Simulation summary

Task: estimate the GGA-PBEsol result for Co3RuSi4 (R3, #146) (uniaxially strained by +0.5% along [1-100]).
Answer: volume 11.3 Å³/atom

Q: What does HSE give for Ag3BrCl2 (P-6m2, #187) (fixed Na3Cl2Br cell)?
A: The computed band gap is 2.08 eV.

Task: estimate the GGA-PBEsol result for Co5Ni4Pd (P3m1, #156) ((0001)-plane biaxial strain: -2.25%).
Answer: net magnetic moment 1.09 μB/atom

Q: What does GGA-PBE give for AlO3Sc (Cm, #8) (uniaxially strained by -3.6% along [001])?
A: The mean electron effective mass is 0.85 m_e.

Q: What does GGA-PBE give for α-BiB3O6 (C2) (+1.5% biaxial strain in the (100) plane)?
A: The strain normal to the (100) plane is -0.876 %.

Q: What does GGA-PBEsol give for Co (Fm-3m)?
A: The mean distance to the nearest neighbour is 2.458 Å, the lattice constant a is 3.476 Å and the mean distance from the Co site to its 12 nearest neighbours is 2.458 Å.
In experiments on Co (Fm-3m), a = 3.55 Å (fcc (β), 293 K).

Task: estimate the PW91 result for a sheet of GeTe.
Answer: electron affinity 3.41 eV

Q: What does HSE06@PBE give for CaO4Zn3 (P3m1, #156)?
A: The computed smallest direct gap is 2.275 eV.